First-principles data

Within DFT (PBEsol), Si3GeN4SeO (space group P1) (P1 order with 42% unlike pairs) is found to have an energy difference ΔE with respect to the P1 arrangement having 46% dissimilar-atom pairs of 34.78 meV per atom.
FeVC (space group P3m1, no. 156) (-0.8% uniaxial strain parallel to [0001]) was studied in PW91, where its near-Fermi-level density of states (DOS, window half-width ≈ 0.2 eV) equals 0.922 states/eV per atom, its mean Fermi velocity ⟨vF⟩ equals 2.307 10⁵ m/s, its DOS spin polarization near EF equals 18.80 % and its maximum spin magnetic moment on a single atom equals 1.042 μB.
As measured, unstrained MgSiN2 (Pna21) has a band gap of 5.6 eV (X-ray emission and absorption). orthorhombic MgSiN2 (space group Pna21, no. 33) (under biaxial strain of +1.2% in the (010) plane) was studied in PBE0@PBE, where its calculated electronic band gap equals 6.06 eV.
FeHfSr2O6 (space group Fm-3m, no. 225) was studied in DFT (PBEsol), where its near-Fermi-level density of states (DOS, window half-width ≈ 0.2 eV) equals 0.372 states/eV per atom, its DOS spin polarization near EF equals -100 % and its maximum spin magnetic moment on a single atom equals 1.655 μB.
Within DFT-LDA, Hf2SiGe (space group Pmmm, no. 47) (at the lattice parameters of Ti2SiGe) is found to have a calculated electronic band gap of 0.00 eV.
NiVSi (space group F-43m, no. 216) was studied in DFT-LDA, where its net magnetic moment μ equals 0.24 μ_B/atom.
MoW3O12 (space group P4mm, no. 99) was studied in DFT (PBEsol) (remark: doubtful), where its directional harmonic mean hole mass ⟨1/mh*⟩⁻¹ equals 1.631 mₑ.
NiPdPt2Si4 (space group Pm, no. 6) was studied in MACE-MPA-0 (machine-learned potential), where its lowest optical phonon frequency at Γ (imaginary shown as negative) equals 62.57 cm-1.